crystal; space group; case; method; formation energy [eV]
rubidium silver cobalt chloride Rb2AgCoCl6; No. 225; neutral Ag-on-Rb antisite defect, 40-atom host supercell, chemical potentials taken from the elemental phases; r2SCAN+rVV10; 4.34
InAlP2; Cm; neutral F interstitial, 36-atom cell, from the pure elements; PBEsol; -2.17